Simulation summary

Formula & Space group & System & Theory & Remark & Top optical phonon [cm⁻¹] \\
\hline
HfZr2Cu & P4/mmm & +0.8% biaxial strain in the (001) plane & GGA-PBEsol & without LO-TO splitting & 180 \\
InAlPAs & P3m1, no. 156 & - & GGA-PBEsol & without LO-TO splitting & 407 \\
Heusler TiCu$_{2}$Al & - & - & DFT-LDA & without LO-TO splitting & 297 \\
ZrFe4Au & F-43m & -1.5% biaxial strain in the (001) plane & EAM (force field) & without LO-TO splitting & 429 \\
HfSnS$_{4}$ & P3m1, no. 156 & [1$\bar{1}$00] axis strained uniaxially by +4.5% & HSE06+D3 & without LO-TO splitting & 357 \\
NbS$_{2}$F$_{2}$ & P$\bar{1}$, no. 2 & - & rVV10 & without LO-TO splitting & 556 \\
CoAgCu$_{3}$ & R3m, no. 160 & - & EAM (force field) & without LO-TO splitting & 261 \\
KTlGeCl$_{6}$ & F$\bar{4}$3m, no. 216 & using the CsKGeCl$_{6}$ cell parameters & vdW-DF & without LO-TO splitting & 272 \\